Calculated properties

Compound; Space group; Case; Functional; Computed lowest direct band-gap energy E_dir [eV]
KO6ScTi2; Amm2, #38; -; HSE03; 4.218
AlB2P3; Cmcm, #63; under an applied pressure of 1.5 GPa; HSE06@PBE; 1.041